Computed values

* ordered AlAs0.75Sb0.25 (R3m), P replacing As (site 2 of 3), 1 in 12: PBE (remark: doubtful) substitution energy -0.15 eV
* demicheleite-(I) (BiSI), Cl replacing I, 1 in 8: MACE-MPA-0+D3(BJ) (machine-learned potential) substitution energy -0.38 eV
* MgZnSnGeO6 (R3), In replacing Zn, 1 in 4: r2SCAN+rVV10 substitution energy 1.59 eV
* ordered Mg0.5Cd0.5S (P4/mmm), I replacing S (next to 2 Cd and 4 Mg), 1 in 16: WC (remark: doubtful: it includes the strain energy of another functional's geometry) substitution energy 1.31 eV
* CaSnF6 (R-3), Sb replacing Sn, 1 in 4: revPBE (remark: doubtful: it includes the strain energy of another functional's geometry) substitution energy 1.94 eV
* Mo2S3Se (P-3m1), Cl substituting for S (site 1 of 3), 1 in 18: PBE+D3(BJ) substitution energy 1.15 eV
* HfSnZr2O6S2 (Fmm2), Ti replacing Zr, 1 in 4: r2SCAN (remark: doubtful: it includes the strain energy of another functional's geometry) substitution energy 1.31 eV
* LaAgPbSb (P4/nmm), Au replacing Ag, 1 in 8: MACE-MPA-0 (machine-learned potential) substitution energy -0.45 eV
* ordered Si0.5Ge0.5 (I212121), Sb replacing Si (site 2 of 2), 1 in 16: PBEsol substitution energy 0.86 eV
* KCo2In9 (P6/mmm), Ni replacing Co, 1 in 4: PBEsol (remark: doubtful) substitution energy -0.26 eV
* ScCu2 (I4/mmm), Pt substituting for Cu, 1 in 18: PET-OMAD-S (machine-learned potential) substitution energy -1.61 eV
* SrAl2Si2 (P-3m1), Ga replacing Al, 1 in 12: PBEsol substitution energy 0.16 eV
* Ga4Te2SeS (P3m1), Sb replacing S, 1 in 4: PBE+D3(BJ) substitution energy 1.49 eV
* ordered ZnTe0.25S0.75 (P-43m), Br replacing Te, 1 in 4: PET-OMat-S (machine-learned potential) substitution energy -0.02 eV
* CaMg2Bi2 (P-3m1), Sb replacing Bi, 1 in 12: PBEsol substitution energy -0.35 eV
* InGa3Al2N6 (P3m1), S replacing N (site 5 of 6), 1 in 18: MACE-MPA-0 (machine-learned potential) substitution energy 1.52 eV